DFT results

Ag$_2$KPS$_4$ in I$\bar{4}$2m
functional: LDA
hole eff. mass (directional harmonic avg.): 0.557 mₑ

Ti2VTa2C5 in R-3m, +1.5% biaxial strain in the (0001) plane, other dimensions held
functional: PBE
remark: doubtful: the k-mesh, or the interpolation on it, may be too coarse
density of states within about 0.2 eV of the Fermi energy: 0.366 states/eV per atom

SnPbSSe in Pmm2, -1.5% [001] uniaxial strain
functional: LDA
V/N: 25.3 Å³/atom

Cu2ScGaO4 in P-31m
functional: WC
remark: doubtful: it includes the strain energy of another functional's geometry
formation energy from the elements: -1.89 eV/atom

CoAgCaF$_6$ in P$\bar{3}$1c
functional: PBE+U
length of lattice vector a: 5.684 angstrom
unit-cell parameter c: 9.383 angstrom

B3 BeS, -2% [001] uniaxial strain
functional: GW (G0W0 from LDA)
calculated band gap: 4.36 eV
experiment: unstrained BeS (F-43m): band gap = 5.5 eV

Mg2Pt in P6222
functional: PET-OMat-S (machine-learned potential)
bulk modulus B$_0$: 77 GPa

ordered Pt$_5$TlAs$_{0.5}$P$_{0.5}$ in Pmmm, -1.6% [100] uniaxial strain
functional: PBEsol
d$_{max}$ from Pt to its first coordination shell: 2.964 angstrom
average transverse strain: 0.683 %

MnSnN2 in P3m1, -1.5% biaxial strain in the (0001) plane
functional: LDA
largest atomic spin magnetic moment: 1.950 μ_B

ordered KLi$_4$Ta$_{0.5}$Nb$_{0.5}$O$_5$ in P1, -0.8% (010) biaxial strain
functional: HSE06
calculated band gap: 5.73 eV

PtSe$_2$, 2D slab, biaxial in-plane strain ε = +4.8%
functional: HSE06
calculated minimum vertical band gap: 1.553 eV

ordered In$_{0.5}$Al$_{0.5}$N in P3m1
functional: PET-OMat-S (machine-learned potential)
V/N: 13.3 Å³/atom

NiW in P4/mmm, +0.8% (001) biaxial strain
functional: LDA
V/N: 12.7 Å³/atom

HfZr2NbO8 in Pmm2
functional: PBE
V/N: 11.3 Å³/atom

TaNbCSi in R3m, in the ZrTaCSi lattice
functional: LDA
density of states within about 0.2 eV of the Fermi energy: 0.691 states/eV per atom
average Fermi velocity: 4.838 10⁵ m/s

CuCoOS in Cm
functional: PBEsol
remark: doubtful
largest atomic spin magnetic moment: 2.158 μ_B